Simulation summary

Within r2SCAN-L, LiCd2GaSe2S2 (Fmm2) is found to have a mixing enthalpy with respect to I-42m LiCd2GaS4 and I-42m LiCd2GaSe4 of 5.852 meV per atom.